{"formula": "isolated neutral F–Sr atom pair", "case": "lowest-energy state found, with respect to the isolated atoms", "xc": "scalar-relativistic CCSD(T)", "remark": "not checked against measurements", "interaction energy (0.45 Å apart) [eV]": 963.1, "interaction energy (0.5 Å apart) [eV]": 720.3, "interaction energy (0.6 Å apart) [eV]": 419.8, "interaction energy (0.7 Å apart) [eV]": 244.5, "interaction energy (0.8 Å apart) [eV]": 141.9, "interaction energy (0.9 Å apart) [eV]": 83.53}
{"formula": "an isolated pair of neutral Y and La atoms", "case": "lowest electronic state found, relative to the separate atoms", "xc": "scalar-relativistic LDA", "remark": "not checked against measurements", "interaction energy (0.35 Å apart) [eV]": 8388.2, "interaction energy (0.4 Å apart) [eV]": 5746.0, "interaction energy (0.45 Å apart) [eV]": 4116.3, "interaction energy (0.5 Å apart) [eV]": 3048.2, "interaction energy (0.6 Å apart) [eV]": 1745.8, "interaction energy (0.7 Å apart) [eV]": 1013.9}
{"formula": "an isolated pair of neutral Y and Rh atoms", "case": "lowest electronic state found, relative to the separate atoms", "xc": "scalar-relativistic Hartree-Fock", "remark": "not checked against measurements", "interaction energy (0.3 Å apart) [eV]": 10496.5, "interaction energy (0.35 Å apart) [eV]": 7137.8, "interaction energy (0.4 Å apart) [eV]": 5071.7, "interaction energy (0.45 Å apart) [eV]": 3556.1, "interaction energy (0.5 Å apart) [eV]": 2562.4, "interaction energy (0.6 Å apart) [eV]": 1444.9}
{"formula": "an isolated pair of neutral Te and Ba atoms", "case": "lowest electronic state found, relative to the separate atoms", "xc": "scalar-relativistic Hartree-Fock", "remark": "not checked against measurements", "interaction energy (2.4 Å apart) [eV]": 0.821, "interaction energy (2.6 Å apart) [eV]": -0.949}
{"formula": "isolated neutral V–La atom pair", "case": "lowest-energy state found, with respect to the isolated atoms", "xc": "scalar-relativistic r²SCAN", "remark": "not checked against measurements; r2SCAN's free V atom has a configuration that isn't the lowest in CCSD(T); r2SCAN's free La atom has a configuration that isn't the lowest in CCSD(T)", "interaction energy (1 Å apart) [eV]": 149.4, "interaction energy (1.1 Å apart) [eV]": 94.43, "interaction energy (1.2 Å apart) [eV]": 60.25, "interaction energy (1.3 Å apart) [eV]": 37.72, "interaction energy (1.4 Å apart) [eV]": 22.87, "interaction energy (1.5 Å apart) [eV]": 13.20}
{"formula": "isolated neutral Rh–Pd atom pair", "case": "lowest-energy state found, with respect to the isolated atoms", "xc": "scalar-relativistic PBE0", "remark": "not checked against measurements", "interaction energy (0.8 Å apart) [eV]": 558.9, "interaction energy (0.9 Å apart) [eV]": 329.8, "interaction energy (1 Å apart) [eV]": 200.8, "interaction energy (1.1 Å apart) [eV]": 125.5, "interaction energy (1.2 Å apart) [eV]": 79.66, "interaction energy (1.3 Å apart) [eV]": 49.85}
{"formula": "isolated neutral Ru–Cd atom pair", "case": "lowest-energy state found, with respect to the isolated atoms", "xc": "scalar-relativistic Hartree-Fock", "remark": "not checked against measurements", "interaction energy (1.4 Å apart) [eV]": 46.74, "interaction energy (1.5 Å apart) [eV]": 32.47, "interaction energy (1.6 Å apart) [eV]": 22.50, "interaction energy (1.8 Å apart) [eV]": 10.65, "interaction energy (2 Å apart) [eV]": 4.841, "interaction energy (2.2 Å apart) [eV]": 2.156}
{"formula": "isolated neutral Ni–Cs atom pair", "case": "lowest-energy state found, with respect to the isolated atoms", "xc": "scalar-relativistic PBE0", "remark": "not checked against measurements", "interaction energy (0.3 Å apart) [eV]": 9300.7, "interaction energy (0.35 Å apart) [eV]": 6246.6, "interaction energy (0.4 Å apart) [eV]": 4387.3, "interaction energy (0.45 Å apart) [eV]": 3104.3, "interaction energy (0.5 Å apart) [eV]": 2213.5, "interaction energy (0.6 Å apart) [eV]": 1207.0}
{"formula": "isolated neutral Cr–La atom pair", "case": "lowest-energy state found, with respect to the isolated atoms", "xc": "scalar-relativistic r²SCAN", "remark": "not checked against measurements", "interaction energy (0.3 Å apart) [eV]": 8384.0, "interaction energy (0.35 Å apart) [eV]": 5659.9, "interaction energy (0.4 Å apart) [eV]": 3975.5, "interaction energy (0.45 Å apart) [eV]": 2842.1, "interaction energy (0.5 Å apart) [eV]": 2031.9, "interaction energy (0.6 Å apart) [eV]": 1089.8}
{"formula": "isolated neutral He–Mg atom pair", "case": "lowest-energy state found, with respect to the isolated atoms", "xc": "scalar-relativistic MP2", "remark": "not checked against measurements", "interaction energy (0.25 Å apart) [eV]": 395.4, "interaction energy (0.3 Å apart) [eV]": 273.1, "interaction energy (0.35 Å apart) [eV]": 200.2, "interaction energy (0.4 Å apart) [eV]": 154.1, "interaction energy (0.45 Å apart) [eV]": 122.6, "interaction energy (0.5 Å apart) [eV]": 98.84}
{"formula": "an isolated pair of neutral Cr and Fe atoms", "case": "lowest electronic state found, relative to the separate atoms", "xc": "scalar-relativistic Hartree-Fock", "remark": "not checked against measurements", "interaction energy (1.8 Å apart) [eV]": 4.443, "interaction energy (2 Å apart) [eV]": 2.562}
{"formula": "isolated neutral Al–V atom pair", "case": "lowest-energy state found, with respect to the isolated atoms", "xc": "scalar-relativistic PBE0", "remark": "not checked against measurements", "interaction energy (1 Å apart) [eV]": 67.29, "interaction energy (1.1 Å apart) [eV]": 42.51, "interaction energy (1.2 Å apart) [eV]": 27.37, "interaction energy (1.3 Å apart) [eV]": 17.98, "interaction energy (1.4 Å apart) [eV]": 12.00, "interaction energy (1.5 Å apart) [eV]": 7.981}
{"formula": "isolated neutral Li–Xe atom pair", "case": "lowest-energy state found, with respect to the isolated atoms", "xc": "scalar-relativistic CCSD(T)", "remark": "not checked against measurements", "interaction energy (0.15 Å apart) [eV]": 5451.2, "interaction energy (0.2 Å apart) [eV]": 3237.3, "interaction energy (0.25 Å apart) [eV]": 2056.3, "interaction energy (0.3 Å apart) [eV]": 1366.8, "interaction energy (0.35 Å apart) [eV]": 951.0, "interaction energy (0.4 Å apart) [eV]": 690.4}
{"formula": "isolated neutral C–F atom pair", "case": "lowest-energy state found, with respect to the isolated atoms", "xc": "scalar-relativistic PBE0", "remark": "not checked against measurements", "interaction energy (0.25 Å apart) [eV]": 839.7, "interaction energy (0.3 Å apart) [eV]": 583.6, "interaction energy (0.35 Å apart) [eV]": 420.5, "interaction energy (0.4 Å apart) [eV]": 301.0, "interaction energy (0.45 Å apart) [eV]": 213.6, "interaction energy (0.5 Å apart) [eV]": 150.4}
{"formula": "isolated neutral Te–Hf atom pair", "case": "lowest-energy state found, with respect to the isolated atoms", "xc": "scalar-relativistic ωB97M-V", "remark": "not checked against measurements", "interaction energy (0.9 Å apart) [eV]": 451.5, "interaction energy (1 Å apart) [eV]": 289.6}
{"formula": "an isolated pair of neutral Li and Tl atoms", "case": "lowest electronic state found, relative to the separate atoms", "xc": "scalar-relativistic MP2", "remark": "not checked against measurements", "interaction energy (0.3 Å apart) [eV]": 1610.6, "interaction energy (0.35 Å apart) [eV]": 1109.2, "interaction energy (0.4 Å apart) [eV]": 783.1, "interaction energy (0.45 Å apart) [eV]": 566.5, "interaction energy (0.5 Å apart) [eV]": 419.8, "interaction energy (0.6 Å apart) [eV]": 245.9}